Simulation summary

| Compound | Symmetry | Case | Method | Remark | Result |
|---|---|---|---|---|---|
| Ni-Fe compound Ni3Fe | - | (111) thin film, thickness ≈ 8 Å, Pt substituted for the outermost Ni | DFT-PBEsol | - | E_vac − E_F 5.48 eV |
| tetragonal ordered SnTe0.5S0.5 | P4/mmm | - | LDA (VWN) | doubtful: it includes the strain energy of another functional's geometry | ΔE_mix vs. Fm-3m SnTe and Fm-3m SnS 88.84 meV atom⁻¹ |
| 2H-CuGaO2 | - | neutral missing Cu atom, 32-atom supercell at -1% (0001) epitaxial strain | DFT-PBE | - | average outward displacement of the defect's nearest neighbors 0.051 angstrom; largest displacement of a host atom 0.051 angstrom |
| orthorhombic nickel palladium germanide (NiPdGe2) | Pmn2_1 | (100) facet, 5.3 Å thick film | DFT-r2SCAN | - | specific surface energy 1.26 J m⁻² |
| tetragonal lithium barium nitride (Li4BaN2) | I4_1/amd | - | PET-OMat-S (machine-learned potential) | - | shear modulus (VRH average) 17.08 GPa; isotropic Young's modulus in the Voigt–Reuss–Hill (VRH) scheme 46.16 GPa; second-order elastic constant C11 127.8 GPa; second-order elastic constant C12 12.16 GPa; second-order elastic constant C13 13.96 GPa; second-order elastic constant C33 130.7 GPa |
| hexagonal indium aluminum sulfide (InAlS3) | P6_3/mmc | - | DFT (LDA) | - | E_f -0.87 eV/atom |
| tetragonal BaBrCl | P4/nmm | - | DFT-PBE | - | unit cell dimension a 4.931 angstrom; unit-cell edge length c 8.219 angstrom |
| monoclinic ordered Si0.75Ge0.25O2 | C2 | Al dopant on a Si site (site 1 of 2), 1-in-12 replacement | PW91 | doubtful: it includes the strain energy of another functional's geometry | ΔE_sub 2.31 eV |